DFT results

Compound; Symmetry; Theory; Result; measured
Mg2Pt9Ru; P4/mmm; GGA-PBEsol; "second-order elastic constant C33 331.5 GPa; second-order elastic constant C44 120.9 GPa; Poisson's ratio from the Hill-averaged bulk and shear moduli 0.316; longitudinal wave speed c_L in a polycrystal 4.563 km s⁻¹; transverse wave speed c_T in a polycrystalline solid 2.369 km s⁻¹; Θ_D (elastic) 321.2 K"; -
tetragonal Hf2FeIn; #123; r²SCAN; "second-order elastic constant C33 170.9 GPa; second-order elastic constant C44 19.70 GPa; Poisson's ratio from the Hill-averaged bulk and shear moduli 0.355; longitudinal wave speed c_L in a polycrystal 3.890 km s⁻¹; transverse wave speed c_T in a polycrystalline solid 1.843 km s⁻¹; Θ_D (elastic) 233.6 K"; -
tetragonal ZrNiPdSi2; #119; GGA-PBEsol; "second-order elastic constant C33 294.9 GPa; second-order elastic constant C44 83.89 GPa; Poisson's ratio from the Hill-averaged bulk and shear moduli 0.321; longitudinal wave speed c_L in a polycrystal 6.228 km s⁻¹; transverse wave speed c_T in a polycrystalline solid 3.200 km s⁻¹; Θ_D (elastic) 437.7 K"; -
rhombohedral Y5O; #166; r²SCAN; "second-order elastic constant C33 114.0 GPa; second-order elastic constant C44 16.41 GPa; Poisson's ratio from the Hill-averaged bulk and shear moduli 0.295; longitudinal wave speed c_L in a polycrystal 4.249 km s⁻¹; transverse wave speed c_T in a polycrystalline solid 2.290 km s⁻¹; Θ_D (elastic) 254.6 K"; -
rhombohedral HfAlS2; #166; r²SCAN; "second-order elastic constant C33 119.2 GPa; second-order elastic constant C44 23.81 GPa; Poisson's ratio from the Hill-averaged bulk and shear moduli 0.126; longitudinal wave speed c_L in a polycrystal 3.982 km s⁻¹; transverse wave speed c_T in a polycrystalline solid 2.605 km s⁻¹; Θ_D (elastic) 308.8 K"; -
tetragonal ordered LiBr0.5I0.5; #123; PBEsol+D3; "second-order elastic constant C33 64.78 GPa; second-order elastic constant C44 18.47 GPa; Poisson's ratio from the Hill-averaged bulk and shear moduli 0.218; longitudinal wave speed c_L in a polycrystal 3.735 km s⁻¹; transverse wave speed c_T in a polycrystalline solid 2.242 km s⁻¹; Θ_D (elastic) 262.5 K"; -
tetragonal Zr3In2Ga; #123; GGA-PBEsol; "second-order elastic constant C33 164.6 GPa; second-order elastic constant C44 86.85 GPa; Poisson's ratio from the Hill-averaged bulk and shear moduli 0.285; longitudinal wave speed c_L in a polycrystal 4.800 km s⁻¹; transverse wave speed c_T in a polycrystalline solid 2.633 km s⁻¹; Θ_D (elastic) 320.8 K"; -
trigonal NaCaLaBr6; #143; r²SCAN; "second-order elastic constant C33 47.47 GPa; second-order elastic constant C44 21.46 GPa; Poisson's ratio from the Hill-averaged bulk and shear moduli 0.317; longitudinal wave speed c_L in a polycrystal 3.495 km s⁻¹; transverse wave speed c_T in a polycrystalline solid 1.809 km s⁻¹; Θ_D (elastic) 197.8 K"; -
tetragonal Cs2InBr5; #123; GGA-PBEsol; "second-order elastic constant C33 40.28 GPa; second-order elastic constant C44 3.31 GPa; Poisson's ratio from the Hill-averaged bulk and shear moduli 0.297; longitudinal wave speed c_L in a polycrystal 2.077 km s⁻¹; transverse wave speed c_T in a polycrystalline solid 1.115 km s⁻¹; Θ_D (elastic) 108.6 K"; -
Al6P3AsSb2; P3m1; GGA-PBEsol; "second-order elastic constant C33 139.5 GPa; second-order elastic constant C44 31.90 GPa; Poisson's ratio from the Hill-averaged bulk and shear moduli 0.274; theoretical Vickers hardness (H_v, empirical model) 5.625 GPa; longitudinal wave speed c_L in a polycrystal 5.964 km s⁻¹; transverse wave speed c_T in a polycrystalline solid 3.330 km s⁻¹"; -
tetragonal HfMnAg; #107; GGA-PBEsol; "second-order elastic constant C33 153.2 GPa; second-order elastic constant C44 75.98 GPa; maximum spin magnetic moment on a single atom 2.905 Bohr magnetons"; -
Ti2RuNi2Al5; P4/mmm; GGA-PBEsol; "second-order elastic constant C33 170.7 GPa; second-order elastic constant C44 120.0 GPa; Poisson's ratio from the Hill-averaged bulk and shear moduli 0.280; longitudinal wave speed c_L in a polycrystal 6.743 km s⁻¹; transverse wave speed c_T in a polycrystalline solid 3.730 km s⁻¹; Θ_D (elastic) 516.8 K"; -
RuRhCo2Al4; I4/mmm; GGA-PBEsol; "second-order elastic constant C33 364.4 GPa; second-order elastic constant C44 135.3 GPa; Poisson's ratio from the Hill-averaged bulk and shear moduli 0.242; longitudinal wave speed c_L in a polycrystal 7.159 km s⁻¹; transverse wave speed c_T in a polycrystalline solid 4.178 km s⁻¹; Θ_D (elastic) 598.8 K"; -
hexagonal RuAl3; #194; r²SCAN; "second-order elastic constant C33 309.2 GPa; second-order elastic constant C44 67.34 GPa; Poisson's ratio from the Hill-averaged bulk and shear moduli 0.268; longitudinal wave speed c_L in a polycrystal 7.287 km s⁻¹; transverse wave speed c_T in a polycrystalline solid 4.101 km s⁻¹; Θ_D (elastic) 548.2 K"; -
trigonal Na2LiRhH6; #164; r²SCAN; "second-order elastic constant C33 67.94 GPa; second-order elastic constant C44 5.63 GPa; Poisson's ratio from the Hill-averaged bulk and shear moduli 0.222; longitudinal wave speed c_L in a polycrystal 4.137 km s⁻¹; transverse wave speed c_T in a polycrystalline solid 2.474 km s⁻¹; Θ_D (elastic) 359.9 K"; -
tetragonal Rb2CaCl2Br2; #139; r²SCAN; "second-order elastic constant C33 35.28 GPa; second-order elastic constant C44 5.16 GPa; Poisson's ratio from the Hill-averaged bulk and shear moduli 0.293; longitudinal wave speed c_L in a polycrystal 3.278 km s⁻¹; transverse wave speed c_T in a polycrystalline solid 1.773 km s⁻¹; Θ_D (elastic) 179.6 K"; -
tetragonal YTiGe; #129; r²SCAN; "second-order elastic constant C33 156.1 GPa; second-order elastic constant C44 58.35 GPa; Poisson's ratio from the Hill-averaged bulk and shear moduli 0.250; longitudinal wave speed c_L in a polycrystal 5.497 km s⁻¹; transverse wave speed c_T in a polycrystalline solid 3.174 km s⁻¹; Θ_D (elastic) 380.2 K"; -
Hf2NbB6; P6/mmm; r²SCAN; "second-order elastic constant C33 439.2 GPa; second-order elastic constant C44 253.2 GPa; Poisson's ratio from the Hill-averaged bulk and shear moduli 0.167; longitudinal wave speed c_L in a polycrystal 7.694 km s⁻¹; transverse wave speed c_T in a polycrystalline solid 4.864 km s⁻¹; Θ_D (elastic) 748.8 K"; -
trigonal Y2CF2; #164; r²SCAN; "second-order elastic constant C33 185.7 GPa; second-order elastic constant C44 87.15 GPa; Poisson's ratio from the Hill-averaged bulk and shear moduli 0.249; longitudinal wave speed c_L in a polycrystal 6.627 km s⁻¹; transverse wave speed c_T in a polycrystalline solid 3.830 km s⁻¹; Θ_D (elastic) 516.8 K"; -
rhombohedral Sb6MoO12; #148; PBEsol0; "second-order elastic constant C33 111.2 GPa; second-order elastic constant C44 15.95 GPa; Poisson's ratio from the Hill-averaged bulk and shear moduli 0.262; longitudinal wave speed c_L in a polycrystal 2.830 km s⁻¹; transverse wave speed c_T in a polycrystalline solid 1.608 km s⁻¹; Θ_D (elastic) 213.1 K"; -
cinnabar (HgS); P3221; rev-vdW-DF2; "second-order elastic constant C33 49.20 GPa; second-order elastic constant C44 18.51 GPa; Poisson's ratio from the Hill-averaged bulk and shear moduli 0.249"; C33 = 48.6 GPa (α, 300 K), C44 = 21.4 GPa (α (cinnabar), single crystal, constant electric field)
tetragonal WIr8; #139; GGA-PBEsol; "second-order elastic constant C33 622.1 GPa; second-order elastic constant C44 283.5 GPa; Poisson's ratio from the Hill-averaged bulk and shear moduli 0.242; longitudinal wave speed c_L in a polycrystal 5.575 km s⁻¹; transverse wave speed c_T in a polycrystalline solid 3.253 km s⁻¹; Θ_D (elastic) 443.7 K"; -
Mg3Ga2O6; R3m; GGA-PBEsol; "second-order elastic constant C33 244.8 GPa; second-order elastic constant C44 49.15 GPa; Poisson's ratio from the Hill-averaged bulk and shear moduli 0.358; longitudinal wave speed c_L in a polycrystal 7.148 km s⁻¹; transverse wave speed c_T in a polycrystalline solid 3.366 km s⁻¹; Θ_D (elastic) 505.2 K"; -
B11 TiAg; #129; GGA-PBEsol; "second-order elastic constant C33 165.2 GPa; second-order elastic constant C44 65.94 GPa; Poisson's ratio from the Hill-averaged bulk and shear moduli 0.329; longitudinal wave speed c_L in a polycrystal 4.869 km s⁻¹; transverse wave speed c_T in a polycrystalline solid 2.456 km s⁻¹; Θ_D (elastic) 321.6 K"; -